Pt2SbS4 (I41/a) by r2SCAN → maximum ρλ over the transport axes 116 ×10⁻¹⁶ Ω m²